SrMgZn2Si2 (P-3m1, no. 164) by MS-PBEl (remark: doubtful: it includes the strain energy of another functional's geometry) => ΔE_f -0.19 eV per atom
Mg2Cd3S3Se2 (R3m, no. 160) by r2SCAN meta-GGA => ΔE_f -1.11 eV per atom
Hf3Cu2Zn9 (C2/m, no. 12), neutral zinc on the hafnium site (18-fold site), 28-atom cell by HSE06 hybrid DFT => density of states N(E) averaged over approximately E_F ± 0.4 eV 0.346 states/eV per atom
6H-BaRuO3 (P63/mmc), P substituting for O (site 2 of 2), 1 in 18 by r2SCAN meta-GGA => cell length a 5.782 angstrom, unit-cell edge length c 14.27 angstrom, mean distance between the dopant and its 2 nearest neighbours 2.065 angstrom, relative change in mean atomic volume 4.269 %